Computed values

When a cluster of 4 Bi atoms on W(110) precovered with 0.5 ML of O at threefold sites in a (2×1) pattern (non-reacted adsorption configuration) is calculated with DFT-PBEsol (remark: the same calculation in r2SCAN+rVV10 missed its lab check; a larger cell may hold a lower, longer shape; the flat form isn't level), the ΔE(upright or heaped − flat-lying) is 0.86 eV.
We ran ωB97X-D3(BJ) on the gas-phase adduct of RhCl3 with PH3 preceding oxidative addition to form RhH(PH2)Cl3 (multiplicity = 1) and found that its sum of Hirshfeld charges on the atoms of the first reactant is -0.39 e.
We ran rev-vdW-DF2 on the band of the Si-O stretch of OH bonded to Hf and Si (mixed with the motion of the slab's own bonds; one mode per cell) at the reacting site after the step B-O-H* + HfCl4 → B-O-HfCl3* + HCl (earlier: BCl3 binds at O-H and loses Cl as HCl, then H2O replaces the grafted group's Cl with OH, releasing HCl (twice)) on OH-terminated α-cristobalite SiO2(101) with 4.9 single Si-OH groups per nm² (A_cell = 1.6 nm²) (remark: such values missed their lab check in r2SCAN+rVV10; the product may have lower forms) and found that its ω_harm is 861 cm⁻¹.
We ran DFT (LDA) on a 4-layer stack of GaSe in AbbA BaaB AbbA BaaB stacking (sites lettered from the bottom, anions in capitals) (remark: not checked against measurements) and found that its interlayer spacing between layers 1 and 2 from the bottom (nearest atomic planes) is 3.141 Å, its interlayer spacing between layers 2 and 3 from the bottom (nearest atomic planes) is 3.140 Å and its interlayer spacing between layers 3 and 4 from the bottom (nearest atomic planes) is 3.141 Å.
When one impact of a neutral 50 eV Ar atom on p(2×2) asymmetric-dimer model of clean Ge(100) (normal-incidence trajectory aimed 0.1 Å off the centre of the widest gap between topmost atoms, 1.88 Å from Ge 1.6 Å below the top and 0.26 Å from Ge 3.0 Å below the top, slab at 0 K) is calculated with PBEsol on r²SCAN geometries (remark: not checked against measurements; not converged with the k-mesh; one trajectory, not a mean; too near zero to tell its sign), the energy of the relaxed post-impact slab and all outgoing species at rest, relative to the initial slab plus the isolated projectile is 0.09 eV.
We ran r²SCAN on HSE06 geometries on substitutional Au on the Hf site in ordered Hf0.5Zr0.5O2 (Pc, monoclinic) (polar orthorhombic phase, Hf and Zr in alternate (001) planes, charge 0, spin 1/2, about C1 symmetry, nucleus: O with 1 Au at 2.04 Å, 2 Zr at 2.20 to 2.31 Å and 1 Hf at 2.29 Å, 2.85 Å from the atom with the most spin) and found that its e²qQ/h for ¹⁷O is -6.88 MHz and its Voronoi spin population of the atom is 0.024 electrons.
When a Ga atom (neighbours O at 1.85, 1.91, 1.96 and 2.14 Å; nearest metal Ga at 2.79 Å; 1.73 Å from the defect) with the most spin in its sphere at an O vacancy (charge +1; the missing O was bonded to 2 Ga and 1 Zn; nearest metals Ga at 1.7 Å, Zn at 2.3 Å, Ga at 3.1 Å, Ga at 3.3 Å and Ga at 3.4 Å) in amorphous oxide of Ga and Zn in the atomic ratio 2:1 is calculated with DFT-r2SCAN (remark: not checked against measurements; a learned potential made the glass; it may ionize in a larger cell; this method's Ga and In couplings were 30 to 70% too small in two measured radicals; the isotropic part lacks core polarization; this form is never the stable one in HSE06), the A_iso(⁶⁹Ga) is 2853 MHz, the ⁶⁹Ga hyperfine tensor principal component with the smallest absolute value is 2794 MHz, the ⁶⁹Ga hyperfine tensor eigenvalue of second-largest magnitude is 2795 MHz and the gallium-69 principal hyperfine parameter A of largest magnitude is 2971 MHz.
When OH⁻-induced Si–O bond scission in Si(CH3)(OH)2–OSiH3 (low-k OSG cluster model) in aqueous solution (1 M etchant, no further explicit water, associative path) is calculated with r²SCAN-D4/SMD//B3LYP-D4 (remark: this method missed its lab check; with so few waters the separated reactants lie too high, so the etchant seems too reactive), the free energy of the pre-reaction complex with respect to the isolated reactants at 25 °C is -55.1 kJ mol⁻¹, the activation free energy from the separated reactants to the first transition state (Si–O bond formation) at 25 °C is 4.9 kJ mol⁻¹, the Gibbs free energy of the intermediate (adduct) relative to the separated reactants at 25 °C is -24.1 kJ mol⁻¹, the free energy of the second transition state (Si–O bond breaking) relative to the isolated reactants at 25 °C is -15.1 kJ mol⁻¹ and the Gibbs free energy of the product complex relative to the separated reactants at 25 °C is -57.8 kJ mol⁻¹.
When an O atom (neighbours Ga at 1.89 Å (which has 4 O), Ga at 1.92 Å (4 O), Zn at 2.04 Å (4 O), Zn at 2.06 Å (4 O)) in amorphous Ga-Zn oxide (Ga:Zn = 1:2) (defect-free, quenched sample 3, 1 eV broadening, energy scale calibrated to ZnO's measured peak) is calculated with r²SCAN with a full core hole (remark: such values missed their lab check; a learned potential made the glass), the oxygen K-edge XAS onset (0.25 Mb cross-section threshold) is 533.16 eV, the O K-edge XAS intensity-weighted average energy (IWAE, 528–548 eV) is 538.68 eV and the position of the only O K-edge absorption peak is 536.0 eV.
We ran ωB97M-V//ωB97X-D3(BJ) on the gas-phase addition OsO4 + SiH2Cl2 → OsO3(SiH2ClO)Cl (remark: not checked against measurements) and found that its activation enthalpy ΔH‡ at 298 K for the singlet pathway from isolated reactants is 107.6 kJ mol⁻¹.
We ran r²SCAN+rVV10 on the reaction Al-O + NH3 → Al-NH2 + H-O of one molecule with one Al-O bond in Al2SiO5 with an amorphous structure (activated complex for one scissile bond (1.7 Å, chosen for a low TS), attacked Al center bound to 4 O, leaving-group O to 2 Al at 126° to the scissile bond) (remark: a learned potential made the glass; other bonds change too; the attacked bond doesn't fully break) and found that its ν_imag (rest of the glass frozen) is 694 cm⁻¹, its Al–O distance for the scissile bond (attacked to departing atom) is 1.79 Å, its distance between the attacked Al and the N of the molecule is 2.48 Å, its distance between the N of the molecule and the transferred H is 1.40 Å and its separation between the departing oxygen and the hydrogen being transferred is 1.12 Å.
When t-HfO2:Be (P42/nmc) with 3.12% Be on the cation sublattice and 1.56% charge-compensating V_O on the O sublattice (film constrained in plane to the (111) net of the polar phase, biaxially strained by -2%, own lowest-energy orientation, alloy modeled by one Hf31BeO63 SQS) is calculated with r²SCAN+rVV10 (remark: the tetragonal cell is distorted, and is tetragonal only on average), the effective CN of Be is 4.0, the mean bond length around Be is 1.675 Å, the effective CN of Hf is 6.6, the mean bond length around Hf is 2.124 Å, the effective CN of O is 3.2 and the mean bond length around O is 2.100 Å.
We ran HSE06-D3//r²SCAN+rVV10 on clean InP(110) with adsorbed SiHCl3 (adsorbed without dissociation, 0.68/nm²) (remark: the same calculation in r2SCAN+rVV10 missed its lab check; at best metastable, as a reacted form is lower in r2SCAN+rVV10) and found that its adsorption energy (negative if bound) is -0.82 eV.
When the reaction AlFI2* → AlFI* + I* on Al-terminated D023-ZrAl3(110) is calculated with r²SCAN+rVV10//rev-vdW-DF2 (remark: this method puts whole depositions too far uphill), the ΔEr (each adsorbed species calculated separately) is 0.05 eV.
When the reaction MoOCl3* + Zn* → MoOCl2* + ZnCl* on Mo(110) precovered with 14.3 Zn per nm² (lateral cell area: 1.12 nm²) is calculated with RPBE//rev-vdW-DF2 (remark: the clean surface's value is doubtful), the change in apparent activation energy relative to the clean surface, both measured from the gas phase is 3.05 eV.
When thermal ALD of TiSi2 on Si/Ti-terminated C54-TiSi2(131) (axes a < b < c) from Ti(CH3)2Cp2, then SiH2I2 (doses: 10 Pa for 2 s then 100 Pa for 10 s, with 5 s purges) is calculated with a mean-field microkinetic model on r²SCAN+rVV10//rev-vdW-DF2 (worse than guessing on published processes) (remark: this model missed its lab check; the model has no sink for the precursor's carbon, so any that stays limits growth; saturation is unsure, as dense layers rebuild the surface; no growth of TiSi2, with solid C favoured; that may be false, as this functional puts deposition too far uphill), the net Si gain per ALD cycle at a substrate temperature of 200 °C is 0.00 atoms/nm², the net Ti gain per ALD cycle at a substrate temperature of 200 °C is 0.00 atoms/nm², the net Si gain per ALD cycle at a substrate temperature of 400 °C is 0.00 atoms/nm² and the net Ti gain per ALD cycle at a substrate temperature of 400 °C is 0.00 atoms/nm².
We ran RPBE//r²SCAN+rVV10 on the ligand transfer F* + TiCl4 → Cl* + TiFCl3, which hands Cl to a top La atom (originally bonded to 9 F; already with 1 Cl in place of as many F) on LaF3 (0001) surface (A = 1.33 nm² per surface cell) (remark: r2SCAN+rVV10 missed its lab check on barriers; a lower path may exist; other bonds change too) and found that its energy barrier from the adsorbed state is 0.58 eV, its energy of the TS referenced to the separated reactants is 0.77 eV, its backward barrier from the adsorbed product state is 0.63 eV and its overall energy barrier, desorption included (largest energy rise from any state to any later state) is 0.77 eV.
When the gas-phase protolysis BBr2I + HI → BBrI2 + HBr is calculated with transition-state theory with Eckart tunneling on CCSD(T)//ωB97X-D3(BJ) (remark: the same calculation in ωB97M-V missed its lab check on rates; its basis overbinds saddles with such heavy atoms, so the barrier is probably too low), the base-10 logarithm of the limiting high-pressure rate constant k∞ in cm³ molecule⁻¹ s⁻¹ at 100 °C is -25.6, the base-10 logarithm of the limiting high-pressure rate constant k∞ in cm³ molecule⁻¹ s⁻¹ at 200 °C is -23.0, the base-10 logarithm of the limiting high-pressure rate constant k∞ in cm³ molecule⁻¹ s⁻¹ at 300 °C is -21.2 and the base-10 logarithm of the limiting high-pressure rate constant k∞ in cm³ molecule⁻¹ s⁻¹ at 400 °C is -20.0.
When ZnO with 4.17% cation-site Ga doping compensated by 2.08% cation-site vacancies in the layered-hexagonal (h-BN-type) phase, layers held planar (zero stress, one Zn45Ga2O48 special quasirandom structure (SQS)) is calculated with r²SCAN+rVV10 (remark: not checked against measurements), the total energy difference with respect to the wurtzite phase is 92.2 meV per formula unit.
When gaseous Fe(iPr-amd)2⁺ (sextet, cation of: bis(N,N'-diisopropylacetamidinato)iron) is calculated with B2GP-PLYP-D3(BJ)//ωB97X-D3(BJ), the quartet-state electronic energy with respect to the sextet state is 0.33 eV.
When substitutional Bi on the Zn site in wurtzite ZnO (net magnetization 0 μB (q = +3), 1 μB (q = +2)) is calculated with DD-r²SCAN (remark: such values missed their lab check), the Franck–Condon relaxation energy in charge state +3 after a vertical transition from charge state +2 is 1.11 eV and the Franck–Condon relaxation energy in charge state +2 after a vertical transition from charge state +3 is 1.20 eV.
We ran DD-RSH-CAM on substitutional Fe on the C site in Si2CN4 (Aea2, orthorhombic) (remark: less sure for a partly filled d or f shell; the carriers may be the host's own; a charge may not be stable; this method missed its lab check) and found that its charge-state transition level (1-/3-) referenced to the VBM is 5.58 eV, its charge-state transition level (1-/3-) under the CBM is 1.88 eV, its charge-state transition level (3-/4-) referenced to the VBM is 6.74 eV and its charge-state transition level (3-/4-) under the CBM is 0.72 eV.
We ran r²SCAN+rVV10 on a bilayer of H-MoSTe (S-Mo-Te from the bottom) in AbA CbC stacking (stacking written from the bottom layer up, anion sites capitalized) (remark: rough, as the gap is nearly or fully closed) and found that its interlayer distance between facing atomic planes is 3.399 Å, its interlayer shear mode frequency in the rigid-layer approximation is 12.1 cm⁻¹ and its ω_LBM (rigid layers) is 26.9 cm⁻¹.
We ran r²SCAN on r²SCAN+rVV10 geometries on a surface Ga atom (bonded to 3 O, and to C of the adsorbate; 0.1 Å above the adsorbate-free surface's top heavy atom) beside intact adsorbed acetylacetone (enol) on bare (010) face of beta-Ga2O3 (adsorbate coverage of 0.73 per nm²) (remark: the surface is metastable, as it has a lower form; at best metastable, as a reacted form is lower; a bond of the surface opens) and found that its ground-state Bader charge of Ga is 1.73 e and its Bader charge of Ga with the core hole (hole charge included) is 2.04 e.